First-principles data

Crystal & Symmetry & Case & Theory & Remark & Result \\
\hline
free-standing (01-11) film of 6 cation layers cut from hexagonal (P-3m1) La2O3 & - & 3 HCl adsorbed per side per 55 Å², (2×1) surface unit cell, indices of the 3.9 × 3.9 × 6.1 Å bulk cell & r²SCAN+rVV10 & not checked against measurements; sensitive to the arrangement of H; the k-mesh can miss a band edge & higher of the two faces' vacuum levels minus the valence band edge energy 7.46 eV; IP (surface with the lower vacuum level) 7.42 eV; electron affinity referenced to the higher of the slab's two vacuum levels 3.27 eV; electron affinity relative to the lower of the film's two vacuum levels 3.23 eV; calculated E$_{gap}$ (counting any surface states) 4.19 eV \\
H⁺ release from [Hf(OH)(H$_2$O)$_7$]³⁺ to form [Hf(OH)$_2$(H$_2$O)$_6$]²⁺ in aqueous solution & - & - & r²SCAN-D4/SMD//B3LYP-D4 with 12 explicit outer waters & the same calculation in ωB97M-V/SMD missed its lab check; the method's mean absolute error on like measurements is 2.6 log units & acidity constant pK_a at 25 °C 0.3 \\
baddeleyite (zirconia) & - & Ca$_{\mathrm{Zr}}$–H$_{\mathrm{i}}$ pair, q = -1, point group C1 & RPBE at r²SCAN's lattice & - & H–O bond length at the defect 0.999 Å; H···A distance (A = nearest acceptor faced by the defect H, here O) 1.727 Å \\
polar orthorhombic HfO$_2$ (space group 29) with cation-site Ba at 3.12% and compensating O vacancies on 1.56% of the O sublattice & - & coherently strained (111) film, +2% biaxial, disorder represented by one Hf$_{31}$BaO$_{63}$ quasirandom cell, single ferroelectric domain, 1-axis long, 3-axis parallel to the fluorite-referenced polarization & GGA-PBEsol & not checked against measurements & elastic tensor component C$_{11}$ 288 GPa; elastic tensor component C$_{22}$ 346 GPa; elastic tensor component C$_{33}$ 350 GPa; elastic tensor component C$_{23}$ 106 GPa; elastic tensor component C$_{13}$ 78 GPa; elastic tensor component C$_{12}$ 102 GPa \\
CH$_3$CCHCCH$_2$_ad → CH$_2$CCHCCH$_2$_ad + H_ad on the (010) facet of ScSi terminated by both Sc and Si (axis lengths c < a < b) & - & - & harmonic transition-state theory on RPBE//rev-vdW-DF2 & - & lg(k$_{fwd}$/s⁻¹) at 200 °C 2.6; lg(k$_{fwd}$/s⁻¹) at 300 °C 4.4; lg(k$_{fwd}$/s⁻¹) at 400 °C 5.7; log10(k$_{rev}$/s⁻¹) at 300 °C, per site at unit coverages 4.1 \\
Cu diffusion along the Σ3 (112)[1-10] symmetric tilt grain boundary in fcc Al & - & - & GGA-PBEsol & the same calculation in r2SCAN missed its lab check; may depend on the cell's width & vacancy-mediated migration barrier of substitutional Cu on Al sites along [1$\bar{1}$0], as an Cu–vacancy pair 0.83 eV \\
indium phosphide & F$\bar{4}$3m & (111)[11$\bar{2}$] shear at a constant hydrostatic pressure of 4 GPa, other stress components relaxed, stress and strain relative to the hydrostatic state & r²SCAN & - & ε$_⊥$ (normal to the slip plane) at shear strain γ = 1.4% 0.0 %; ε$_⊥$ (normal to the slip plane) at shear strain γ = 3.5% 0.0 %; ε$_⊥$ (normal to the slip plane) at shear strain γ = 7% 0.0 %; ε$_⊥$ (normal to the slip plane) at shear strain γ = 10.5% 0.0 %; ε$_⊥$ (normal to the slip plane) at shear strain γ = 14% -0.1 %; ε$_⊥$ (normal to the slip plane) at shear strain γ = 17.5% -0.3 % \\
3C-SiC (F-43m) with Te on 6.25% of the Si sites (3.0×10²¹ cm⁻³) & - & periodic array of neutral dopants, at the undoped r2SCAN lattice, no spin-orbit coupling & TASK on r²SCAN geometries & not checked against measurements & shift of the valence band maximum on doping, referenced to the host atomic cores -0.215 eV; spectral weight P$_{Km}$(k) of the valence band edge state 97 %; tellurium character of the valence band edge 1.7 %; change in CBM energy due to doping, with the host atom cores as reference -0.457 eV; unfolded spectral weight of the conduction band minimum 97 %; Te character at the bottom of the conduction band 18 % \\
addition reaction WOF$_4$ + SiH$_4$ → W(SiH$_3$)(OH)F$_4$ in the gas phase & - & - & PBE0-D3(BJ)//ωB97X-D3(BJ) & not checked against measurements & enthalpy of activation at 298 K (singlet pathway, from separated reactants) 191.1 kJ/mol \\
Si(CH$_3$)$_3$(OC(CF$_3$)(CHC(CF$_3$)(O)))/Cu(111) adsorption system & - & - & detailed balance with unit sticking on r²SCAN+rVV10//rev-vdW-DF2 & the same calculation in rev-vdW-DF2 missed its lab check on binding energies & log10(k$_{des}$/s⁻¹) at 200 °C 3.3; log10(k$_{des}$/s⁻¹) at 300 °C 6.1; log10(k$_{des}$/s⁻¹) at 400 °C 8.1 \\
silicon carbide & P6$_3$mc & N substituting for C at the Si-core basal-plane 90° Shockley partial, 4H polytype, Burgers vector 1/3⟨1-100⟩, line along ⟨11-20⟩, glide plane (0001), core structure: glide set, with the double-period reconstruction, one defect per 12.3 Å of line & dielectric-dependent r²SCAN hybrid on r²SCAN geometries & the same calculation in r2SCAN missed its lab check in Si & defect–dislocation binding energy for q = +1, positive for attraction 0.37 eV \\
reaction BClBr$_2$(g) + e⁻ → BBr$_2$⁺(g) + Cl⁻(g) + e⁻ & - & - & B2GP-PLYP-D3(BJ)//ωB97X-D3(BJ) & not checked against measurements & thermochemical onset at 0 K 8.52 eV \\